Calculated properties

| Formula | System | Method | Remark | Result |
|---|---|---|---|---|
| Ag on the Cu site at the (112)[1$\bar{1}$0] symmetric tilt grain boundary in θ-CuAl$_2$ | Γ = 1/0.83 atoms/nm² | DFT-PBEsol | not checked against measurements | segregation energy at the most stable site, relative to a substitutional site in bulk CuAl$_2$ (negative = favorable segregation) -0.38 eV |
| Ru_Al at the coincidence-site-lattice interface between Al-terminated θ-CuAl$_2$(001) and Ta-terminated WC-type TaN(0001) | substituting on the most compressed Al site, one solute atom per 1.08 nm², matched at 3:15 surface cells, rotated by 15°, TaN strained by 0.1% and -3.7% | DFT-r2SCAN | not checked against measurements; an idealized interface, with no sites tried inside the TaN | energy of the segregated solute minus that of the solute on a substitutional site in bulk CuAl$_2$ -1.12 eV |